- amorphous InGaZnO4 of low density (5.53 g/cm³), O atom (bonded to 1 In and 3 Zn; 3.71 Å from the defect) at interstitial H (charge +1; as a hydroxyl; nearest metals Zn at 2.4 Å, Ga at 2.7 Å, Zn at 2.8 Å, Ga at 2.8 Å and Zn at 2.9 Å): r²SCAN (remark: not checked against measurements; a learned potential made the glass; without the cell's charged background, about 0.2 eV higher per unit of positive charge; with the core hole its sign may differ) initial-state O 1s core-level binding energy shift relative to the O average in the defect-free film -0.29 eV, initial-state oxygen 1s core-electron binding energy minus that of the same atom without the defect 0.05 eV
- amorphous In-Ga-Zn oxide (In:Ga:Zn = 2:3:1), O atom (bonded to 2 Ga and 1 Zn; 2.02 Å from the defect) at interstitial H (charge +1; as a hydroxyl; nearest metals Ga at 2.6 Å, In at 2.7 Å, In at 2.7 Å, Zn at 3.2 Å and Ga at 3.2 Å): r²SCAN (remark: not checked against measurements; a learned potential made the glass; includes a lasting rearrangement of the glass; without the cell's charged background, about 0.2 eV higher per unit of positive charge; with the core hole its sign may differ) initial-state O 1s core-level binding energy shift relative to the O average in the defect-free film 0.24 eV, initial-state oxygen 1s core-electron binding energy minus that of the same atom without the defect 0.20 eV